{"compound": "AlAu5Sc4", "space_group": "#123", "method": "r2SCAN", "Sc 3d orbital occupancy per atom": 1.9, "EF-referenced center of mass of the occupied Sc 3d partial DOS [eV]": -2.54, "Au 5d orbital occupancy per atom": 9.6, "EF-referenced center of mass of the occupied Au 5d partial DOS [eV]": -5.31, "Al 3p orbital occupancy per atom": 2.5, "EF-referenced center of mass of the occupied Al 3p partial DOS [eV]": -4.18}
{"compound": "YIrSi", "space_group": "P4/nmm", "system": "193Ir Mössbauer spectrum", "method": "r2SCAN", "Ir isomer shift relative to Ir metal [mm/s]": 0.08}
{"compound": "Fe2MgSc6", "space_group": "#71", "method": "r2SCAN", "NN Fe–Fe separation [Å]": 2.20, "closest Sc–Fe contact distance [Å]": 2.63, "closest Sc–Mg contact distance [Å]": 2.95}
{"compound": "ScLa5", "space_group": "#65", "method": "r2SCAN", "Bader volume averaged over La sites [Å³]": 36.3, "Bader volume averaged over Sc sites [Å³]": 32.0}
{"compound": "In2Ca3P4", "space_group": "#58", "method": "r2SCAN", "bulk elastic modulus [GPa]": 55}
{"compound": "SrPd4In6", "space_group": "I-42m", "method": "r2SCAN", "Fermi-level DOS projected onto Sr 4d orbitals (per eV per Sr atom)": 0.54, "Fermi-level DOS projected onto Pd 4d orbitals (per eV per Pd atom)": 0.19, "Fermi-level DOS projected onto In 5s orbitals (per eV per In atom)": 0.069, "Fermi-level DOS projected onto In 5p orbitals (per eV per In atom)": 0.61}
{"compound": "α-disodium disulfide", "method": "r2SCAN", "conduction-band density-of-states effective mass [m_e]": 1.0, "effective density of states in the conduction band at 300 K [cm^-3]": 2.5e+19, "energy separation to the next conduction band [eV]": 0.13, "effective mass of holes [m_e]": 1.3, "DOS effective mass m*_DOS (holes) [m_e]": 2.4, "NV (300 K) [cm^-3]": 9.5e+19}
{"compound": "Rh2NiFe5", "space_group": "#139", "method": "r2SCAN", "Fe 3d orbital occupancy per atom": 6.6, "EF-referenced center of mass of the occupied Fe 3d partial DOS [eV]": -3.35, "Ni 3d orbital occupancy per atom": 8.8, "EF-referenced center of mass of the occupied Ni 3d partial DOS [eV]": -2.91, "Rh 4d orbital occupancy per atom": 8.4, "EF-referenced center of mass of the occupied Rh 4d partial DOS [eV]": -3.29}